Simulation summary

monoclinic IGZO (P2/m), In vacancy, Ga and Zn ordered in rows, charge 0, spin 1/2, on the In site with 6 O at a mean 2.19 Å, about C1 symmetry, nucleus: In with 6 O at 2.08 to 2.39 Å, 3.13 Å from the atom with the most spin by r2SCAN on HSE06 geometries (remark: the state is in doubt) => ¹¹⁵In nuclear quadrupole coupling constant 195 MHz, spin-up minus spin-down electron count in the atom's Voronoi cell -0.001 electrons